Computed values

In₂Al₂P₃As [R3m], ε_biax = +3% in the (0001) plane | HSE06 hybrid DFT | theoretical band gap 1.54 eV
LuGa₃Al₂ [P-3m1] | DFT (PBEsol) (remark: doubtful) | Drude plasma energy (mean over directions) 4.673 eV | Drude plasma energy (in the basal plane) 5.101 eV | resistivity times mean free path, ρλ (mean over directions) 21.92 10⁻¹⁶ Ω m²
La₆MoO₁₂ [R-3] | HSE06 hybrid DFT | formation energy -3.27 eV per atom
L12 CrPd₃, shear strain of +4.5% between the [110] and [001] directions | SevenNet-0 (machine-learned potential) (remark: not the ground state; without LO-TO splitting) | highest zone-center phonon 192 cm⁻¹